DFT results

Formula, Case, Method, Remark, Result
gas-phase reaction Sc(iBu)Cl2 → ScCl2 + iBu, -, ωB97M(2)//PBE0-D3(BJ), not checked against measurements, enthalpy of bond dissociation at 298 K 291.5 kJ/mol
isolated bismuth adatom on an unsupported 2H-WS2 monolayer, -, r²SCAN+rVV10, not checked against measurements, "E_f(q = 0), referenced to bulk Bi 2.27 eV"
clean (111) surface of copper, "reaction [C4H9S]* + HfCp(NMe2)3 → NMe2* + [C4H9S]Hf(C5H5)(NMe2)2* (HfCp(NMe2)3 = (cyclopentadienyl)tris(dimethylamido)hafnium) at a full inhibitor layer of diethyl sulfide (bound by Et2S → C4H9S* + ½ H2; 2.7 per nm²), 10 Pa gas pressure, 1.48 nm² cell", transition-state theory on rev-vdW-DF2//r²SCAN+rVV10, not checked against measurements; an unconfirmed saddle; with estimated vibrations, "log10 k_fwd (k_fwd in s⁻¹, adsorbed reactant) at 250 °C -7.8"
second transition state in the aqueous cleavage of the Si-F bond of SiH(SiH3)2-F (a cluster model of silicon after a halogen's etch) by acid hydrolysis with H3O⁺, "3 further explicit waters, etchant at 1 mol/L, associative path; at this point: Si-F breaks and 2 H transfers", B3LYP-D4/C-PCM, -, r(Si–F_leaving) 2.307 Å; modulus of the imaginary frequency ω_i 156 1/cm